oxygen on Ru(0001) at +0.2% strain; the mean of r²SCAN and BEEF-vdW; oxygen adsorption energy for the coverage step from 1/2 to 1 ML -1.69 eV; surface–subsurface layer swap energy with adsorbed O 0.00 eV atom⁻¹